{"formula": "ordered Sn₀.₂Si₀.₈C", "sg": "No. 156", "case": "bismuth-for-tin substitution (BiSn), 1 in 4", "xc": "r²SCAN+rVV10", "remark": "doubtful: it includes the strain energy of another functional's geometry", "substitutional energy [eV]": 3.17}
{"formula": "Zr₅HfN₆", "sg": "No. 47", "case": "phosphorus-for-nitrogen substitution (PN) (site 4 of 4), 1 in 12", "xc": "AM05", "remark": "doubtful: it includes the strain energy of another functional's geometry", "substitutional energy [eV]": 3.35}
{"formula": "Ga₄AsPSb₂", "sg": "No. 6", "case": "sulfur-for-phosphorus substitution (SP), 1 in 4", "xc": "r²SCAN", "substitutional energy [eV]": 0.38}
{"formula": "SrCuOS", "sg": "Pm", "case": "As substituting for S (next to 1 Cu), 1 in 8", "xc": "LDA", "substitutional energy [eV]": 1.07}
{"formula": "In3As2Sb", "sg": "Pm", "case": "Ge substituting for Sb (site 1 of 2), 1 in 4", "xc": "PET-OMAD-S (machine-learned potential)", "substitutional energy [eV]": 0.68}
{"formula": "stannite HgCu₂SiTe₄", "case": "aluminum-for-silicon substitution (AlSi), 1 in 4", "xc": "PET-MAD-S 1.6 (machine-learned potential)", "substitutional energy [eV]": -1.24}
{"formula": "BiCo₂CuO₄", "sg": "No. 2", "case": "manganese-for-copper substitution (MnCu), 1 in 4", "xc": "PBEsol", "substitutional energy [eV]": -0.37}
{"formula": "ordered HfSe₀.₅Te₁.₅", "sg": "No. 156", "case": "arsenic-for-tellurium substitution (AsTe) (site 3 of 3), 1 in 12", "xc": "PET-MAD-S 1.6 (machine-learned potential)", "remark": "doubtful: it includes the strain energy of another functional's geometry", "substitutional energy [eV]": 0.52}